First-principles data

FeTiTe (#216) / r²SCAN / mean linear thermal expansion at 300 K in the full quasi-harmonic approximation by r2SCAN 8.5 10⁻⁶/K / share of the positive part of the expansion at 300 K that modes with a negative Grüneisen parameter cancel, by r2SCAN 0.00 %
Li₃YBi₂ (#164) / r²SCAN+rVV10 / mean linear thermal expansion at 300 K in the full quasi-harmonic approximation by r2SCAN 22.9 10⁻⁶/K / share of the positive part of the expansion at 300 K that modes with a negative Grüneisen parameter cancel, by r2SCAN 0.00 % / adiabatic warming under pressure at 300 K by r2SCAN with dispersion forces 10.94 K/GPa
MgSb₄O₉ (#13) / r²SCAN / mean linear thermal expansion at 300 K in the full quasi-harmonic approximation by r2SCAN 6.1 10⁻⁶/K / share of the positive part of the expansion at 300 K that modes with a negative Grüneisen parameter cancel, by r2SCAN 6 % / lowest thermal expansion in any direction at 300 K by r2SCAN -3.1 10⁻⁶/K / highest thermal expansion in any direction at 300 K by r2SCAN 12.5 10⁻⁶/K
MgCd₂ZnTe₄ (#82) / r²SCAN+rVV10 / mean linear thermal expansion at 300 K in the full quasi-harmonic approximation by r2SCAN 6.1 10⁻⁶/K / share of the positive part of the expansion at 300 K that modes with a negative Grüneisen parameter cancel, by r2SCAN 40 % / highest thermal expansion in any direction at 300 K by r2SCAN 6.2 10⁻⁶/K / lowest thermal expansion in any direction at 300 K by r2SCAN 5.6 10⁻⁶/K / thermal expansion along the least expanding axis at 300 K by r2SCAN with dispersion forces 5.6 10⁻⁶/K
Hf₃Zr₅N₈ (#187) / r²SCAN / mean linear thermal expansion at 300 K in the full quasi-harmonic approximation by r2SCAN 6.5 10⁻⁶/K / share of the positive part of the expansion at 300 K that modes with a negative Grüneisen parameter cancel, by r2SCAN 0.00 % / thermal pressure coefficient from 300 to 1000 K by r2SCAN 5.86 MPa/K
Ta₃Te₄Se₂ (#12) / r²SCAN+rVV10 / mean linear thermal expansion at 300 K in the full quasi-harmonic approximation by r2SCAN 21.4 10⁻⁶/K / share of the positive part of the expansion at 300 K that modes with a negative Grüneisen parameter cancel, by r2SCAN 0.00 % / product of Young's modulus and the square of r2SCAN's mean linear expansion at 300 K with dispersion forces 17.7 J/(m³ K²)
Co₃NiSi₈ (#221) / r²SCAN / mean linear thermal expansion at 300 K in the full quasi-harmonic approximation by r2SCAN 8.4 10⁻⁶/K / share of the positive part of the expansion at 300 K that modes with a negative Grüneisen parameter cancel, by r2SCAN 0.00 %
Al₂Sn₄O₁₁ (#2) / r²SCAN+rVV10 / mean linear thermal expansion at 300 K in the full quasi-harmonic approximation by r2SCAN 2.7 10⁻⁶/K / share of the positive part of the expansion at 300 K that modes with a negative Grüneisen parameter cancel, by r2SCAN 17 %
magnesium chromite (#227) / r²SCAN / mean linear thermal expansion at 300 K in the full quasi-harmonic approximation by r2SCAN 4.7 10⁻⁶/K / share of the positive part of the expansion at 300 K that modes with a negative Grüneisen parameter cancel, by r2SCAN 4 %; vs measured: linear thermal expansion coefficient 7.2 10⁻⁶/K (spinel, mean value)
MAB phase manganese aluminum boride / r²SCAN / mean linear thermal expansion at 300 K in the full quasi-harmonic approximation by r2SCAN 12.9 10⁻⁶/K / share of the positive part of the expansion at 300 K that modes with a negative Grüneisen parameter cancel, by r2SCAN 0.00 % / lowest thermal expansion in any direction at 300 K by r2SCAN 7.6 10⁻⁶/K / highest thermal expansion in any direction at 300 K by r2SCAN 21.0 10⁻⁶/K
fluorite-type nickel disilicide / r²SCAN / mean linear thermal expansion at 300 K in the full quasi-harmonic approximation by r2SCAN 10.3 10⁻⁶/K / share of the positive part of the expansion at 300 K that modes with a negative Grüneisen parameter cancel, by r2SCAN 0.00 %; vs measured: linear thermal expansion coefficient 12.06 10⁻⁶/K
Ti₂Si₂O₇ (#12) / r²SCAN / mean linear thermal expansion at 300 K in the full quasi-harmonic approximation by r2SCAN 3.6 10⁻⁶/K / share of the positive part of the expansion at 300 K that modes with a negative Grüneisen parameter cancel, by r2SCAN 13 %